Simulation summary

Hf3Co2Rh in P4/mmm by r²SCAN + spin-orbit coupling → orbital magnetic moment of rhodium with spins along the a axis 0.015 μ_B
Mn2MoV3 in P4/mmm, no. 123 by r²SCAN + spin-orbit coupling → orbital magnetic moment of manganese with spins along c 0.011 μ_B, orbital magnetic moment of manganese with spins along the a axis 0.010 μ_B
CoRh2Pt in P4/mmm by r²SCAN + spin-orbit coupling → orbital magnetic moment of cobalt with spins along c 0.064 μ_B, orbital magnetic moment of rhodium with spins along c 0.048 μ_B, orbital magnetic moment of platinum with spins along c 0.020 μ_B, orbital magnetic moment of rhodium with spins along the a axis 0.056 μ_B, orbital magnetic moment of platinum with spins along the a axis 0.021 μ_B
C16H12I2MnN8 in C2/c by r²SCAN + spin-orbit coupling → μ_orb of Mn (spins ∥ [1 0 0.49]) 0.018 μ_B, μ_orb of I (spins ∥ [1 0 0.49]) 0.003 μ_B, orbital moment μ_L of Mn for b-axis magnetisation 0.010 μ_B, orbital moment μ_L of I for b-axis magnetisation 0.003 μ_B
BaMnF4 in Cmc21 by r²SCAN + spin-orbit coupling → μ_orb of Mn (spins ∥ [−0.84 1 0]) 0.002 μ_B, orbital magnetic moment of manganese with spins along c 0.002 μ_B
Fe2PdPt6 in C2/m, no. 12 by r²SCAN + spin-orbit coupling → orbital magnetic moment of iron with spins along [1 0 −3] 0.080 μ_B, orbital magnetic moment of palladium with spins along [1 0 −3] 0.001 μ_B, orbital moment μ_L of Fe for b-axis magnetisation 0.077 μ_B, orbital moment μ_L of Pd for b-axis magnetisation -0.006 μ_B
HfNiPtRh in Pmmm, no. 47 by r²SCAN + spin-orbit coupling → orbital magnetic moment of nickel with spins along c 0.010 μ_B, orbital magnetic moment of rhodium with spins along c 0.015 μ_B
Cs3RbMn2Cl8 in P-3m1 by r²SCAN + spin-orbit coupling → orbital magnetic moment of manganese with spins along c 0.004 μ_B, orbital magnetic moment of manganese with spins along the a axis 0.005 μ_B
BaCoO5Sr2 in I4/mcm, no. 140 by r²SCAN + spin-orbit coupling → orbital magnetic moment of cobalt with spins along c 0.043 μ_B, orbital magnetic moment of cobalt with spins along the a axis 0.038 μ_B
Mn4PdV5 in P4/mmm, no. 123 by r²SCAN + spin-orbit coupling → orbital magnetic moment of palladium with spins along c -0.001 μ_B, orbital magnetic moment of palladium with spins along the a axis -0.010 μ_B
FeCo7Ir2 in P-1 by r²SCAN + spin-orbit coupling → μ_orb of Fe (spins ∥ [−0.98 1 0.03]) 0.073 μ_B, μ_orb of Ir (spins ∥ [−0.98 1 0.03]) 0.089 μ_B, μ_orb of Fe (spins ∥ [1 0.92 0.32]) 0.077 μ_B, μ_orb of Ir (spins ∥ [1 0.92 0.32]) 0.089 μ_B
Ni9Pt2Rh in P4/mmm, no. 123 by r²SCAN + spin-orbit coupling → orbital magnetic moment of rhodium with spins along c 0.069 μ_B, orbital magnetic moment of platinum with spins along c 0.117 μ_B, orbital magnetic moment of rhodium with spins along the a axis 0.074 μ_B, orbital magnetic moment of platinum with spins along the a axis 0.115 μ_B
Pt9Ti2V in P4/mmm, no. 123 by r²SCAN + spin-orbit coupling → orbital magnetic moment of titanium with spins along c -0.016 μ_B, orbital magnetic moment of vanadium with spins along c 0.019 μ_B, orbital magnetic moment of titanium with spins along the a axis -0.010 μ_B
Ta4Mn3Co in Pmmm by r²SCAN + spin-orbit coupling → orbital magnetic moment of cobalt with spins along c 0.090 μ_B
FeNi5Zn2 in I4/mmm by r²SCAN + spin-orbit coupling → orbital magnetic moment of iron with spins along c 0.056 μ_B, orbital magnetic moment of iron with spins along the a axis 0.050 μ_B
Co3Fe2 in C2/m, no. 12 by r²SCAN + spin-orbit coupling → orbital magnetic moment of iron with spins along [203] 0.053 μ_B, orbital moment μ_L of Fe for b-axis magnetisation 0.053 μ_B
beta-MnO5Te2 by r²SCAN + spin-orbit coupling → orbital magnetic moment of manganese with spins along the a axis 0.002 μ_B, orbital magnetic moment of manganese with spins along c 0.003 μ_B
ScMnFeC2 in I-4m2 by r²SCAN + spin-orbit coupling → orbital magnetic moment of manganese with spins along c 0.015 μ_B, orbital magnetic moment of iron with spins along c 0.015 μ_B, orbital magnetic moment of scandium with spins along the a axis -0.005 μ_B, orbital magnetic moment of manganese with spins along the a axis 0.019 μ_B
MnNi3Zn2 in P4/mmm, no. 123 by r²SCAN + spin-orbit coupling → orbital magnetic moment of manganese with spins along c 0.015 μ_B, orbital magnetic moment of manganese with spins along the a axis 0.014 μ_B
Fe2Rh9Pd in P4/mmm by r²SCAN + spin-orbit coupling → orbital magnetic moment of iron with spins along c 0.059 μ_B, orbital magnetic moment of iron with spins along the a axis 0.059 μ_B
La2MnIr2 in Immm by r²SCAN + spin-orbit coupling → μ_orb of Mn (spins ∥ [0.77 1 0]) 0.025 μ_B, μ_orb of Ir (spins ∥ [0.77 1 0]) 0.011 μ_B
BaMnSrTe3 in Cmcm, no. 63 by r²SCAN + spin-orbit coupling → μ_orb of Mn (spins ∥ [1 −0.01 0]) 0.036 μ_B, μ_orb of Mn (spins ∥ [0.06 1 0]) 0.032 μ_B
Al2Co9V in P4/mmm, no. 123 by r²SCAN + spin-orbit coupling → orbital magnetic moment of vanadium with spins along c -0.020 μ_B
GaMn2Pd9 in P4/mmm, no. 123 by r²SCAN + spin-orbit coupling → orbital magnetic moment of manganese with spins along c 0.013 μ_B, orbital magnetic moment of manganese with spins along the a axis 0.014 μ_B
CCoLa2 in Pmmn, no. 59 by r²SCAN + spin-orbit coupling → orbital magnetic moment of cobalt with spins along [3 0 −4] 0.028 μ_B, μ_orb of Co (spins ∥ [1 0 0.12]) 0.022 μ_B
MnP2Sc6 in P-62m, no. 189 by r²SCAN + spin-orbit coupling → orbital magnetic moment of manganese with spins along c 0.009 μ_B, orbital magnetic moment of manganese with spins along the a axis 0.009 μ_B
CoMgSc3 in P21/m, no. 11 by r²SCAN + spin-orbit coupling → μ_orb of Co (spins ∥ [1 0 0.65]) 0.043 μ_B, μ_orb of Co (spins ∥ [−0.39 0 1]) 0.047 μ_B
BCrMn in Fddd, no. 70 by r²SCAN + spin-orbit coupling → orbital magnetic moment of manganese with spins along c 0.011 μ_B, orbital moment μ_L of Mn for b-axis magnetisation 0.011 μ_B
FeNa2O4Rh in P2/m, no. 10 by r²SCAN + spin-orbit coupling → μ_orb of Fe (spins ∥ [1 0 −0.16]) 0.026 μ_B, orbital moment μ_L of Fe for b-axis magnetisation 0.020 μ_B
CoCu2Sc4 in Cmmm, no. 65 by r²SCAN + spin-orbit coupling → orbital moment μ_L of Co for b-axis magnetisation 0.043 μ_B
Tl2MnSnF6 in R-3 by r²SCAN + spin-orbit coupling → μ_orb of Mn (spins ∥ [0.33 0.63 1]) 0.002 μ_B, μ_orb of Mn (spins ∥ [1 0.01 0]) 0.002 μ_B
Cr4SnTe8 in R-3m, no. 166 by r²SCAN + spin-orbit coupling → orbital magnetic moment of tin with spins along the a axis 0.007 μ_B